Calculated properties

elemental silicon, C–Ga complex (C_i–Ga_Si), net spin 1 μB at charge 0 and 0 μB at charge -1, in a metastable form at charge -1; r2SCAN meta-GGA (remark: such values missed their lab check); reorganization energy in charge state 0, from the optimized geometry of charge state -1: 0.06 eV; Huang–Rhys factor for lattice relaxation after the charge-state change -1 → 0, evaluated in charge state 0: 1.8; effective vibrational energy ħΩ of the charge 0 state along the 0/-1 configuration coordinate: 33 meV; reorganization energy in charge state -1, from the optimized geometry of charge state 0: 0.06 eV; Huang–Rhys factor for lattice relaxation after the charge-state change 0 → -1, evaluated in charge state -1: 1.7; effective vibrational energy ħΩ of the charge -1 state along the 0/-1 configuration coordinate: 33 meV
gallium(III) nitride, Au in an interstitial position (Au_i), net spin 0 μB at charge +1 and 1 μB at charge 0, in a metastable form at charge +1; HISS (remark: from an extrapolated curve; such values missed their lab check); reorganization energy in charge state 0, from the optimized geometry of charge state +1: 1.30 eV; Huang–Rhys factor for lattice relaxation after the charge-state change +1 → 0, evaluated in charge state 0: 54
monoclinic hafnium dioxide, Mo in an interstitial position (Mo_i), net spin 1 μB at charge +5 and 2 μB at charge +4; HISS (remark: the spin is unsure; an unsure charge correction; such values missed their lab check); reorganization energy in charge state +5, from the optimized geometry of charge state +4: 1.02 eV; Huang–Rhys factor for lattice relaxation after the charge-state change +4 → +5, evaluated in charge state +5: 21; effective vibrational energy ħΩ of the charge +5 state along the +5/+4 configuration coordinate: 42 meV; reorganization energy in charge state +4, from the optimized geometry of charge state +5: 1.05 eV; Huang–Rhys factor for lattice relaxation after the charge-state change +5 → +4, evaluated in charge state +4: 22; effective vibrational energy ħΩ of the charge +4 state along the +5/+4 configuration coordinate: 41 meV
4H-SiC [P63mc], vanadium (V, which isn't a vacancy) on Si's site, on the quasi-cubic site of Si, net spin 1 μB at charge 0 and 2 μB at charge -1; r2SCAN meta-GGA (remark: such values missed their lab check); reorganization energy in charge state 0, from the optimized geometry of charge state -1: 0.33 eV; Huang–Rhys factor for lattice relaxation after the charge-state change -1 → 0, evaluated in charge state 0: 3.8; effective vibrational energy ħΩ of the charge 0 state along the 0/-1 configuration coordinate: 79 meV; reorganization energy in charge state -1, from the optimized geometry of charge state 0: 0.33 eV; Huang–Rhys factor for lattice relaxation after the charge-state change 0 → -1, evaluated in charge state -1: 3.8; effective vibrational energy ħΩ of the charge -1 state along the 0/-1 configuration coordinate: 78 meV
alpha-quartz silicon dioxide [#154], C incorporated on the Si sublattice (CSi), net spin 1 μB at charge -1 and 0 μB at charge -2; HISS (remark: it has rearranged away from the named sites; one charge is never the lowest (negative U); the same atoms are lower as another defect; such values missed their lab check); reorganization energy in charge state -1, from the optimized geometry of charge state -2: 2.19 eV; Huang–Rhys factor for lattice relaxation after the charge-state change -2 → -1, evaluated in charge state -1: 58; effective vibrational energy ħΩ of the charge -1 state along the -1/-2 configuration coordinate: 33 meV; reorganization energy in charge state -2, from the optimized geometry of charge state -1: 2.12 eV; Huang–Rhys factor for lattice relaxation after the charge-state change -1 → -2, evaluated in charge state -2: 48; effective vibrational energy ħΩ of the charge -2 state along the -1/-2 configuration coordinate: 39 meV
monoclinic zirconium oxide, Si incorporated on the Zr sublattice (SiZr), net spin 0 μB at charge 0 and 1 μB at charge -1, in a metastable form at charge -1; HISS (remark: such values missed their lab check); reorganization energy in charge state 0, from the optimized geometry of charge state -1: 0.99 eV; Huang–Rhys factor for lattice relaxation after the charge-state change -1 → 0, evaluated in charge state 0: 21; effective vibrational energy ħΩ of the charge 0 state along the 0/-1 configuration coordinate: 39 meV; effective vibrational energy ħΩ of the charge -1 state along the 0/-1 configuration coordinate: 38 meV
InGaZnO4 [P2/m], interstitial O, with its cations ordered, net spin 1 μB at charge +1 and 0 μB at charge 0; r2SCAN meta-GGA (remark: one charge would lose its carrier to a band; from an extrapolated curve; such values missed their lab check); reorganization energy in charge state +1, from the optimized geometry of charge state 0: 0.83 eV; Huang–Rhys factor for lattice relaxation after the charge-state change 0 → +1, evaluated in charge state +1: 29
beta-trisilicon tetranitride, As incorporated on the N sublattice (AsN), on the N site with 3 Si neighbours at a mean 1.73 Å, net spin 1 μB at charge +1 and 0 μB at charge 0, in a metastable form at charge 0; DD-r2SCAN (remark: one charge is never the lowest (negative U); such values missed their lab check); reorganization energy in charge state +1, from the optimized geometry of charge state 0: 0.78 eV; Huang–Rhys factor for lattice relaxation after the charge-state change 0 → +1, evaluated in charge state +1: 10; effective vibrational energy ħΩ of the charge +1 state along the +1/0 configuration coordinate: 67 meV; reorganization energy in charge state 0, from the optimized geometry of charge state +1: 0.83 eV; Huang–Rhys factor for lattice relaxation after the charge-state change +1 → 0, evaluated in charge state 0: 11; effective vibrational energy ħΩ of the charge 0 state along the +1/0 configuration coordinate: 69 meV
diamond-cubic Ge [Fd-3m], vacancy of Ge next to interstitial F, net spin 0 μB at charge +1 and 1 μB at charge 0; HISS (remark: such values missed their lab check); reorganization energy in charge state +1, from the optimized geometry of charge state 0: 0.20 eV; Huang–Rhys factor for lattice relaxation after the charge-state change 0 → +1, evaluated in charge state +1: 17; effective vibrational energy ħΩ of the charge +1 state along the +1/0 configuration coordinate: 12 meV; reorganization energy in charge state 0, from the optimized geometry of charge state +1: 0.15 eV; Huang–Rhys factor for lattice relaxation after the charge-state change +1 → 0, evaluated in charge state 0: 13; effective vibrational energy ħΩ of the charge 0 state along the +1/0 configuration coordinate: 11 meV
zinc-blende Si0.5Ge0.5, Si vacancy defect (VSi), an ordered alloy, net spin 2 μB at charge 0 and 3 μB at charge -1, in a metastable form at charge 0; HSE06 hybrid DFT (remark: the spin is unsure; such values missed their lab check); reorganization energy in charge state 0, from the optimized geometry of charge state -1: 0.08 eV; Huang–Rhys factor for lattice relaxation after the charge-state change -1 → 0, evaluated in charge state 0: 9.0; effective vibrational energy ħΩ of the charge 0 state along the 0/-1 configuration coordinate: 9 meV; reorganization energy in charge state -1, from the optimized geometry of charge state 0: 0.13 eV; Huang–Rhys factor for lattice relaxation after the charge-state change 0 → -1, evaluated in charge state -1: 12; effective vibrational energy ħΩ of the charge -1 state along the 0/-1 configuration coordinate: 11 meV